First-principles data

Calculations on cubic Ba2O6SrW in Fm-3m, cubic with PBEsol (remark: without LO-TO splitting) yield a highest zone-center phonon of 842 cm-1.

With MACE-MPA-0 (machine-learned potential), we obtain for cubic C4Hf3Ta in Pm-3m, cubic (remark: without LO-TO splitting) a highest zone-center phonon of 613 cm-1.

With EAM (force field), we obtain for WTi5 in R32 (on the lattice of WAl5) (remark: doubtful: it relaxed to a cell whose proportions differ from the given one's by over 8%; without LO-TO splitting) a highest zone-center phonon of 292 cm-1.

With MACE-MPA-0 (machine-learned potential), we obtain for Hg3Sn2Se2Te3 in R3m (remark: without LO-TO splitting) a highest zone-center phonon of 128 cm-1.